the NiSi$_2$(111) slab with one Mg atom substituted at the Ni site 0.7 Å below its Si-terminated surface (Mg displaced from the lattice site after relaxation) was studied in BEEF-vdW on rescaled rev-vdW-DF2 geometries (remark: the same calculation in rev-vdW-DF2 missed its lab check on pure metals), where its substitution energy (Mg taken from solid Mg, Ni returned to ferromagnetic solid Ni) equals 1.65 eV. A C atom (bonded to O, and to Ru of the surface) of intact adsorbed CO on bare RuAl(110) (coverage 1.00 per nm²) was studied in r2SCAN on r2SCAN+rVV10 geometries, where its Bader charge of C (ground state) equals 0.89 e, its Bader charge of C (with the core hole, counting its charge) equals 0.23 e and its adsorbate's gain of Bader electrons with the core hole (which overstates the charge transfer) equals 1.05. V_O near the a-HfO$_2$/a-InGa$_3$Zn$_2$O$_8$ interface (d = 5.0 Å from interface 2 into a-InGa$_3$Zn$_2$O$_8$, first shell 2 Ga / 1 In, E$_F$ = E$_V$ (a-InGa$_3$Zn$_2$O$_8$), μ ref. O$_2$ molecule) was studied in r²SCAN (remark: one site in one model; not checked against measurements), where its formation energy (charge 0) equals 4.01 eV. Se-doped InAs (F-43m, 6.6×10²⁰ cm⁻³, 3.7% of As sites substituted) (non-SOC calculation, ordered array of charge-neutral dopants, undoped r2SCAN+rVV10 cell parameters) was studied in LAK on r2SCAN geometries (remark: not checked against measurements), where its shift of the valence band edge on doping (aligned at the host's cores) equals -0.067 eV, its spectral weight kept by the valence band edge equals 97 %, its share of the valence band edge on Se equals 1.3 %, its shift of the conduction band edge on doping (aligned at the host's cores) equals -0.096 eV, its spectral weight kept by the conduction band edge equals 98 % and its share of the conduction band edge on Se equals 1.9 %. Within PBEsol ΔSCF on r2SCAN+rVV10 geometries, a C atom (in C2H7NSi; bonded to 3 H and N; one of 2 alike) of the adsorbed product of the step O-H* + O-SiH(NMe2)2* → (O)2SiH(NMe2)* + HNMe2 (earlier: SiH(NMe2)3 binds at O-H and loses NMe2 as HNMe2) on am-SiO$_2$ with a surface OH concentration of 4.1 per nm² (surface concentration Γ = 0.69 nm⁻²) (remark: its lab check passed, but had no case like this; one small patch, and a learned potential made the glass; the surface is metastable, as it has a lower form; the product may have lower forms) is found to have a core-level C 1s binding energy (from the vacuum level of the adsorbate-free surface, calibrated to one measured line) of 291.38 eV. interstitial hydrogen in amorphous indium gallium oxide (In:Ga = 3:1) (q = +1, O–H group with O–In = 2.21, 2.25, 2.41 Å and H···O = 2.29 Å to the next O) was studied in r²SCAN (remark: a learned potential made the glass; this method's wavenumbers just missed their lab check), where its harmonic O-H stretch wavenumber equals 3618 cm-1, its O-H bond length equals 0.973 Å and its Bader charge of H equals 0.60 e. Within r²SCAN, O-site vacancy in the amorphous phase of InGaZnO$_4$ (model 2 (168 atoms/cell), Fermi level at E$_C$, reservoir ½O$_2$) (remark: a learned potential made the glass; not checked against measurements) is found to have a lowest formation energy plus long-range migration barrier (charge +2) of 3.07 eV. One He atom in amorphous Al3O3N (at one cell's lowest site, centred 2.54 Å from the nearest atom of the undisturbed glass, closest contact He to O 2.57 Å) was studied in PBE0-D3(BJ) on r2SCAN+rVV10 geometries (remark: not checked against measurements; a learned potential made the glass), where its solution energy (from the free gas, negative if bound) equals 0.09 eV.